Task: estimate the r²SCAN+rVV10 result for V₂Mg₃O₈ (Cmce).
Answer: shear modulus of elasticity 72 GPa and Young's modulus 180 GPa

Q: What does DFT-PBEsol give for Zr₃O₃N₂ (P-1)?
A: The shear modulus of elasticity is 66 GPa and the Young's modulus is 176 GPa.